Simulation summary

Nb2MnSi2 (space group P4/mbm), Ge substituting for Si, 1 in 12 by r2SCAN meta-GGA (remark: not the ground state) → lattice constant a 6.510 Å, lattice constant c 3.565 Å, mean distance from the doped site to its 9 nearest neighbours 2.613 Å, change in volume per atom 0.576 %
FeIr4Zn (space group P4/mmm) by DFT (PBEsol) (remark: not the ground state) → lattice constant a 2.695 Å, lattice constant c 11.12 Å, density 18.31 g/cm³, mean distance to the nearest neighbour 2.641 Å, shortest distance between two atoms 2.600 Å
RhPt₂B (space group Pmmn) by r2SCAN meta-GGA → lattice constant a 2.794 Å, lattice constant b 7.782 Å, lattice constant c 4.808 Å, density 16.01 g/cm³, mean distance to the nearest neighbour 2.130 Å, shortest distance between two atoms 2.085 Å
chalcopyrite ZnGeAs2 (space group I-42d), Pt substituting for Ge, 1 in 8 by r2SCAN meta-GGA → lattice constant a 5.695 Å, lattice constant c 11.08 Å, mean distance from the doped site to its 4 nearest neighbours 2.402 Å, change in volume per atom -0.294 %
Nb₂AlC MAX phase (space group P6₃/mmc), Bi incorporated on the Nb sublattice, site fraction 1/16 by r2SCAN meta-GGA → lattice constant a 3.124 Å, lattice constant c 14.18 Å, mean distance from the doped site to its 3 nearest neighbours 2.724 Å, change in volume per atom 2.890 %
C2HO2 (space group P21/m), N substituting for O (site 4 of 4), 1 in 16 by r2SCAN+D3(BJ) → lattice constant a 6.107 Å, lattice constant b 5.123 Å, lattice constant c 6.107 Å, mean distance from the doped site to its nearest neighbour 1.078 Å, change in volume per atom 1.269 %
Cd2ZnO3 (space group Imm2), S substituting for O (next to 3 Cd and 1 Zn), 6.67% S by HSE06 hybrid DFT → lattice constant a 3.471 Å, lattice constant b 10.58 Å, lattice constant c 4.943 Å, mean distance from the doped site to its 4 nearest neighbours 2.425 Å, change in volume per atom 2.908 %
Sc3Zr3FeBi2 (space group P-62m) by r2SCAN meta-GGA → lattice constant a 7.891 Å, lattice constant c 3.769 Å
C38-type manganese aluminum germanide, Sn incorporated on the Ge sublattice, 25% Sn doping by DFT (PBEsol) → lattice constant a 3.912 Å, lattice constant c 5.880 Å, mean distance from the doped site to its 9 nearest neighbours 2.690 Å, change in volume per atom 4.306 %
Sc2CoSi2 (space group C2/m), Bi substituting for Si (next to 1 Co, 7 Sc and 1 Si), 12.5% Bi by r2SCAN meta-GGA → lattice constant a 9.957 Å, lattice constant b 3.978 Å, lattice constant c 9.615 Å, mean distance from the doped site to its 9 nearest neighbours 2.882 Å, change in volume per atom 4.106 %
zirconium disilicide (space group C2/c), Zn incorporated on the Si sublattice (next to 2 Si and 6 Zr), site fraction 1/20 by r2SCAN meta-GGA → lattice constant a 3.693 Å, lattice constant b 14.82 Å, lattice constant c 3.681 Å, mean distance from the doped site to its 8 nearest neighbours 2.737 Å, change in volume per atom 0.196 %
Al₅P₂Sb₃ (space group Imm2) by r2SCAN meta-GGA → lattice constant a 4.164 Å, lattice constant b 20.95 Å, lattice constant c 5.852 Å
HfZrAsP (space group P6̄m2) by r2SCAN meta-GGA → lattice constant a 3.736 Å, lattice constant c 12.63 Å
Al₅NAs₃Sb (space group Cm), Si incorporated on the As sublattice (site 1 of 3), site fraction 1/18 by r2SCAN meta-GGA → lattice constant a 20.43 Å, lattice constant b 3.847 Å, lattice constant c 5.480 Å, mean distance from the doped site to its 4 nearest neighbours 2.380 Å, change in volume per atom -0.108 %
Ag₆Zn₆Sn (space group C2/m), Mg incorporated on the Zn sublattice (site 1 of 2), site fraction 1/12 by r2SCAN meta-GGA (remark: doubtful: a label or description may not fit the structure that was computed) → lattice constant a 10.68 Å
Pd₆CuBi (space group P4/mmm), Sb incorporated on the Bi sublattice, site fraction 1/4 by r2SCAN meta-GGA → lattice constant a 4.029 Å, lattice constant c 7.670 Å, mean distance from the doped site to its 12 nearest neighbours 2.823 Å, change in volume per atom -0.800 %
AgCd₂TlS₄ (space group I4̄2m), O incorporated on the S sublattice, site fraction 1/16 by r2SCAN meta-GGA → lattice constant a 5.884 Å, lattice constant c 11.49 Å, mean distance from the doped site to its 4 nearest neighbours 2.265 Å, change in volume per atom -2.683 %
Hf₂AuN (space group P6₃/mmc), Sb incorporated on the Au sublattice, site fraction 1/8 by r2SCAN meta-GGA → lattice constant a 3.264 Å, lattice constant c 13.86 Å, mean distance from the doped site to its 12 nearest neighbours 3.118 Å, change in volume per atom 0.911 %
stannite-type Cu₂ZnSiTe₄, Sb incorporated on the Te sublattice, site fraction 1/16 by r2SCAN meta-GGA → lattice constant a 5.960 Å, lattice constant c 11.96 Å, mean distance from the doped site to its 4 nearest neighbours 2.555 Å, change in volume per atom -0.313 %
Ba4Ti3O10 (space group Fmm2) by HSE06 hybrid DFT → lattice constant a 5.691 Å, lattice constant b 29.03 Å, lattice constant c 5.719 Å
CoNiAl₅ (space group Cm) by DFT (PBEsol) → lattice constant a 4.838 Å, lattice constant b 2.799 Å, lattice constant c 14.36 Å, density 4.340 g/cm³, mean distance to the nearest neighbour 2.485 Å, mean distance from Ni to its 6 nearest neighbours 2.449 Å
Nb₂Zn₃Ga (space group R3̄m) by r2SCAN meta-GGA → lattice constant a 4.983 Å, lattice constant c 12.44 Å
Hf₃Si₂ (space group P4/mbm), Ni incorporated on the Si sublattice, site fraction 1/12 by r2SCAN meta-GGA → lattice constant a 7.003 Å, lattice constant c 3.650 Å, mean distance from the doped site to its 9 nearest neighbours 2.711 Å, change in volume per atom -0.212 %
LaZnSi (space group I-4m2) by r2SCAN meta-GGA → lattice constant a 4.292 Å, lattice constant c 14.58 Å, density 5.747 g/cm³, mean distance to the nearest neighbour 2.696 Å, shortest distance between two atoms 2.383 Å
Ti₂MnIr₂NiAl₂ (space group P4̄m2), Fe incorporated on the Ni sublattice, site fraction 1/4 by r2SCAN meta-GGA → lattice constant a 4.212 Å, lattice constant c 6.012 Å, mean distance from the doped site to its 8 nearest neighbours 2.592 Å, change in volume per atom -0.267 %
Y5Ge3 (space group P63/mcm) by r2SCAN meta-GGA → lattice constant a 8.496 Å, lattice constant c 6.443 Å; vs experiment: a = 8.47, c = 6.35 Å (hexagonal)
MgCd₃SSe₃ (space group Pm), In incorporated on the Cd sublattice (site 1 of 3), 8.33% In doping by r2SCAN meta-GGA → lattice constant a 6.990 Å, lattice constant b 4.283 Å, lattice constant c 7.384 Å, mean distance from the doped site to its 4 nearest neighbours 2.656 Å, change in volume per atom 1.220 %
Sn₅Se₆ (space group C2/m), In incorporated on the Sn sublattice (site 3 of 3), 20% In doping by r2SCAN meta-GGA → lattice constant a 7.193 Å, lattice constant b 12.47 Å, lattice constant c 7.162 Å, mean distance from the doped site to its 6 nearest neighbours 2.822 Å, change in volume per atom -0.481 %
AuAl (space group I4/mcm) by r2SCAN meta-GGA → lattice constant a 8.748 Å, lattice constant c 4.789 Å
Be₂CuGaS₄ (space group I4̄2m), Sn incorporated on the Ga sublattice, site fraction 1/4 by r2SCAN meta-GGA → lattice constant a 5.098 Å, lattice constant c 10.40 Å, mean distance from the doped site to its 4 nearest neighbours 2.533 Å, change in volume per atom 2.667 %
GeAl₂O₄ (space group Ama2), Cd incorporated on the Al sublattice, site fraction 1/12 by HSE06 hybrid DFT → lattice constant a 8.176 Å, lattice constant b 9.690 Å, lattice constant c 4.994 Å, mean distance from the doped site to its 4 nearest neighbours 2.160 Å, change in volume per atom 1.986 %
WMo₄N₅ (space group P6̄m2) by r2SCAN meta-GGA → lattice constant a 2.859 Å, lattice constant c 14.28 Å